Calculated properties

| Compound | Space group | System | Theory | Remark | Result |
|---|---|---|---|---|---|
| CaY2O4 | Fd-3m | - | MACE-MPA-0+D3(BJ) (machine-learned potential) | - | bulk modulus 112 GPa |
| intermetallic InSnBi | P$\bar{4}$3m | - | MACE-MPA-0 (machine-learned potential) | - | volume 33 Å³ per atom |
| intermetallic Mg$_2$ScAg | I4/mmm | - | r²SCAN | - | energy of formation -0.2 eV per atom |
| MgBe3Se4 | P-43m | - | r²SCAN | - | bulk modulus 71 GPa |
| Hf4Ni4BiSb3 | Fmm2 | - | rVV10 | - | density of states within about 0.4 eV of the Fermi level 0.635 states/eV per atom |
| C$_{10}$H$_4$F$_2$O$_2$S | Pnma | - | PBEsol+D3(BJ) | doubtful: it includes the strain energy of another functional's geometry | energy of formation -0.3 eV per atom |
| Ba2CoB2O6 | R-3m | +3.6% biaxial strain in the (0001) plane, other dimensions held | DFT-LDA | - | spin polarisation near the Fermi level -99.97 %; largest spin moment on one atom 2.520 μB |
| Cu2ZnGeS4 | Ama2 | ε_biax = -1.5% in the (100) plane | GGA-PBEsol | - | volume 18 Å³ per atom |
| intermetallic CaLaInSn | Amm2 | - | SG4 | - | volume 31 Å³ per atom |
| brownmillerite Sr$_2$In$_2$O$_5$ | Ima2 | +0.8% biaxial strain in the (100) plane | SevenNet-l3i5 (machine-learned potential) | - | energy relative to the unstrained cell 0.941 meV/atom; mean in-plane stress, positive in tension 1.160 GPa |
| intermetallic Y$_2$Zn$_2$Cu | C2/m | - | GGA-PBEsol | - | mean distance from the Y site to its first shell of neighbours 3.246 Å |
| calcium lanthanum oxide (CaLa$_2$O$_4$) | Fd$\bar{3}$m | - | PBEsol+D3 | doubtful: it includes the strain energy of another functional's geometry | energy of formation -3.2 eV per atom |